Computed values

aminated (001) surface of monoclinic HfO₂, with 3.8 bridging NH₂ and 3.8 bridging OH per nm², etch step *Hf + *OH + HCl(g) → *Hf-Cl + H2O(g) (HCl turning OH into H2O), 1.06 nm² surface cell; rev-vdW-DF2//r²SCAN+rVV10 (remark: not checked against measurements; other bonds change too; the surface is metastable, as it has a lower form); backward barrier from the adsorbed product state 1.05 eV; effective barrier including desorption, defined as the largest rise from any state to a later state 1.93 eV
model native oxide of Mo: a-MoO₃, 4.1 OH nm⁻², bis(tert-butylimido)bis(dimethylamido)molybdenum adsorbed, 1.46 nm² supercell, gas pressure 10 Pa; transition-state theory on optB88-vdW//r²SCAN+rVV10 (remark: not checked against measurements; an electron probably moves on adsorption; its electronic state is in doubt; one patch of a glass that a learned potential made; the adsorbed molecule is an ion); base-10 logarithm of the equilibrium fractional coverage of the intact adsorbate at 250 °C, without reactions -0.3
Lu-substituted polar orthorhombic Hf₀.₅Zr₀.₅O₂ with Lu on 12.5% of cation sites and 3.12% of the O sites vacant to compensate it, zero pressure, one Hf₁₄Zr₁₄Lu₄O₆₂ SQS; r2SCAN (remark: not checked against measurements); arithmetic mean of the Voigt and Reuss bulk moduli 205 GPa; GH 91 GPa
Ni-substituted polar orthorhombic HfO₂ with Ni on 6.25% of cation sites and 3.12% of the O sites vacant to compensate it, stress-free, one Hf₃₀Ni₂O₆₂ SQS, most favourable unconstrained ferroelectric reversal path identified in a cell of 32 f.u.; r²SCAN+rVV10 (remark: not checked against measurements; an electronic state is unsure); switching barrier Eb 43.5 meV per formula unit
AlN(0001) with OH and H₂O coadsorbed in a 3:1 ratio and occupying all top-layer Al sites, band of the O-H stretch of weakly hydrogen-bonded OH bonded to Al (the lower in wavenumber of 2 such; 5 modes per cell), cell area 1.0 nm²; r²SCAN+rVV10 (remark: the slab has an unscreened polarization field; noisy force constants); intensity-weighted band center in the harmonic approximation 3710 1/cm; harmonic band position after H → D exchange 2700 1/cm
pseudomorphic Ag on Ru(0001); RPBE (remark: the same calculation in r2SCAN+rVV10 missed its lab check on wetting); incremental formation energy per atom of layer 1 vs. unstrained bulk metal (negative values indicate wetting) -0.21 eV; per-atom energy of added monolayer 2 with the unstrained bulk metal as zero 0.11 eV; per-atom energy of added monolayer 3 with the unstrained bulk metal as zero 0.16 eV; excess surface energy of the monolayer-covered substrate over the bare substrate, bulk-metal reference -0.51 J/m²; monolayer binding energy per adatom, relative to atoms in vacuum, for the first ML (> 0 if bound) 2.22 eV; burial energy per atom of the first monolayer, below the substrate's top layer 1.38 eV
Si(001) 2×1 surface without co-adsorbates, reaction SH* → S* + H* (decomposition of an adsorbed fragment; the group's H moves to a surface Si atom that is two bonds from its site, and its S atom bonds to a surface Si atom that is two bonds from its site) at the two atoms of one dimer (Si-SH and Si-H), 2.36 nm² surface cell; transition-state theory on HSE06-D3(BJ)//r²SCAN+rVV10 (remark: r2SCAN+rVV10 missed its lab check on barriers; a spin crossing wasn't calculated; its electronic state is in doubt); log10 of the rate constant in s⁻¹ from the start of the path at 400 °C 6.2; log10 of the rate constant in s⁻¹ from the start of the path at 600 °C 7.6; log10 of the rate constant in s⁻¹ from the start of the path at 800 °C 8.5; log10 of the rate constant in s⁻¹ from the start of the path at 1000 °C 9.1
paired La_Zr and V_O at the 180° DW on (010) in o-ZrO₂ (Pca2_1), Pbca-type DW (tetragonal-mode reversal, no polar-layer shift), charge state +1, complex at (0, 0, 0) and (-0.25, -0.25, -0.25) of the nonpolar parent, 3-coordinate O site, 54 Å² of DW per complex; LDA on r²SCAN+rVV10 geometries (remark: not checked against measurements; the defect changes its form as the wall passes; uncorrected for its images' field, which can attract the wall); abs(ΔE) between the two domains 1.291 eV
the reaction Al(hfac)(CH3)* → Al(hfac)* + CH3* on Al-terminated θ-CuAl2(001), hfac: hexafluoroacetylacetonate; RPBE//rev-vdW-DF2 (remark: this method puts whole depositions too far uphill); reaction energy at infinite separation of the adsorbed species 0.88 eV
Ir(CH₂CHCH₂)(CO)₃_ads on iridium (211); rev-vdW-DF2 (remark: some starts fell apart, so it may be short-lived); ΔZPE of adsorption -0.05 eV; net Bader charge of the adsorbate -0.34 e; Δφ on adsorption at 1.82 nm² per adsorbate -0.13 eV; wavenumber of the stiffest harmonic adsorbate mode 3104 1/cm
gas-phase dissociative ionization e⁻ + MoMeF3 → MoMeF2 + F⁺ + 2 e⁻; PBE0-D3(BJ)//ωB97X-D3(BJ) (remark: not checked against measurements); thermochemical threshold Eth(0 K) 22.40 eV
clean RuAl(110) slab, surface Al atom (bonded to 6 Ru and 2 Al, and to W of the adsorbate; 0.3 Å below the adsorbate-free surface's top heavy atom) beside intact adsorbed WCl5, surface coverage 1.00 nm⁻²; r²SCAN on r²SCAN+rVV10 geometries (remark: at best metastable, as a reacted form is lower); ground-state Bader charge of Al 1.77 e
F in place of one Ti atom 1.0 Å below the Si-terminated C49-TiSi2(021) surface, axes a < c < b, F relaxes off the site; rev-vdW-DF2 (remark: this method missed its lab check on pure metals; the real surface would probably be partly covered by its own adatoms; metastable, as the impurity lies over 1 eV lower away from the site); substitution energy ΔE_sub (F source: HF gas minus 0.5 H₂, Ti sink: solid Ti) 2.64 eV; solute segregation energy (zero at the corresponding site 4.5 Å deep, negative where this site is more stable) -1.36 eV
wurtzite AlN doped with 25% B on the cation sites, with the dopants aligned in continuous columns along the c axis, Al₃₆B₁₂N₄₈ periodic cell, no epitaxial constraint, relaxed lattice; LDA; ε11^S (static, ⊥ c) 8.88; ε∥(0) for E ∥ c at fixed strain 10.07
the gas-phase dissociative ionization e⁻ + Cu(acac)(N2) → Cu(N2) + acac⁺ (rearranged) + 2 e⁻, acac: acetylacetonato; PBE0-D3(BJ)//ωB97X-D3(BJ) (remark: not checked against measurements; a ligand is only loosely held, with no true bond); thermochemical threshold Eth(0 K) 12.42 eV
wurtzite Ga0.75Sc0.25N with Gd on 16.7% of the cation sites, stress-free, one quasi-random Ga28Sc12Gd8N48 cell; PBEsol (remark: not checked against measurements); ε11^S (static, ⊥ c) 12.29; ε∥(0) for E ∥ c at fixed strain 16.36